Simulation summary

When TiIr2Cu [P4/mmm] is calculated with GGA-PBEsol (remark: doubtful: the average over energy may be far from the value at the Fermi level itself, and can even change the other way), the DOS near EF (about ±0.4 eV) is 0.706 states/eV per atom.

We ran HSE06 on Mg2PdAl [P63/mmc] and found that its DOS near EF (about ±0.4 eV) is 0.270 states/eV per atom.

We ran GGA-PBEsol on rhombohedral O2Pb3Sn2Sr3 [No. 166] (1 + 1 superlattice) and found that its DOS near EF (about ±0.4 eV) is 0.311 states/eV per atom, its isotropic shear modulus μ (Hill approximation) is 27.26 GPa, its VRH-averaged elastic modulus E is 69.71 GPa, its isotropic Poisson ratio (VRH) is 0.279, its longitudinal sound velocity vl (polycrystalline) is 3.450 km/s and its transverse sound velocity vt of the polycrystalline aggregate is 1.912 km/s.

We ran GGA-PBEsol on Ba4Sr6PdPt [Pmmn] (2 + 2 superlattice) and found that its DOS near EF (about ±0.4 eV) is 1.023 states/eV per atom.

We ran LDA on trigonal AlAuNiZr [No. 164] and found that its DOS near EF (about ±0.4 eV) is 0.501 states/eV per atom.

When orthorhombic NiSi [No. 59] is calculated with r²SCAN, the DOS near EF (about ±0.4 eV) is 0.260 states/eV per atom.

When NbAl [P4/mmm] is calculated with BEEF-vdW, the DOS near EF (about ±0.4 eV) is 0.563 states/eV per atom, the elastic constant C11 is 302.9 GPa, the elastic constant C12 is 38.00 GPa, the elastic constant C13 is 106.3 GPa, the elastic constant C33 is 207.8 GPa and the elastic constant C44 is 107.1 GPa.

We ran HSE06 on Y2SnGe [C2/m] (4 + 4 superlattice) and found that its DOS near EF (about ±0.4 eV) is 0.410 states/eV per atom.

When Hf2RhAu3 [P4mm] is calculated with r²SCAN+rVV10, the DOS near EF (about ±0.4 eV) is 0.402 states/eV per atom.

When TaRhCuPt3 [R3m] is calculated with WC, the DOS near EF (about ±0.4 eV) is 0.779 states/eV per atom.

We ran vdW-DF-C09 on orthorhombic HfNZr2 [No. 36] and found that its DOS near EF (about ±0.4 eV) is 0.676 states/eV per atom.

When orthorhombic FeGe2Pr [No. 63] is calculated with mBEEF, the DOS near EF (about ±0.4 eV) is 1.149 states/eV per atom, the spin polarisation in the vicinity of the Fermi level is 33.25 % and the largest atomic spin magnetic moment is 2.099 μ_B.

When tetragonal ordered Zr0.5Ti0.5PtNiCd [No. 115] (2 + 2 superlattice) is calculated with r²SCAN-L, the DOS near EF (about ±0.4 eV) is 0.709 states/eV per atom.

When orthorhombic TaW3 [No. 71] is calculated with v2-sregTM, the DOS near EF (about ±0.4 eV) is 0.405 states/eV per atom.

We ran GGA-PBEsol on orthorhombic FePrSi2 [No. 63] and found that its DOS near EF (about ±0.4 eV) is 1.806 states/eV per atom, its spin polarisation in the vicinity of the Fermi level is 68.12 % and its largest atomic spin magnetic moment is 1.797 μ_B.

We ran HISS on NdHg [Pm-3m] (remark: doubtful: the run may have ended in a false, metastable or unconverged electronic or spin state) and found that its DOS near EF (about ±0.4 eV) is 1.115 states/eV per atom, its spin polarisation in the vicinity of the Fermi level is 44.04 % and its largest atomic spin magnetic moment is 3.911 μ_B.